First-principles data

| formula | case | functional | remark | log10 of the uptake rate on Mo(110) over that on nitrided HfO2 (250 °C) | log10 of the uptake rate on Mo(110) over that on nitrided HfO2 (400 °C) | log10 of the uptake rate on Mo(110) over that on nitrided HfO2 (550 °C) |
|---|---|---|---|---|---|---|
| bare Mo(110) versus aminated monoclinic HfO2(001), with 3.8 bridging NH2 and 3.8 bridging OH per nm² | initial uptake of MoOCl4 with no inhibitor, at 10 Pa precursor | transition-state theory on optB88-vdW//r2SCAN+rVV10 (no better than guessing on published processes) | r2SCAN+rVV10 missed its lab check on sticking probabilities; first steps on ideal surfaces, not a film's selectivity; the slab has a lower form; this approach missed its lab check on selectivity; uptake on Mo(110) may be too high; uptake on nitrided HfO2 is rough | 0.0 | 0.2 | 0.4 |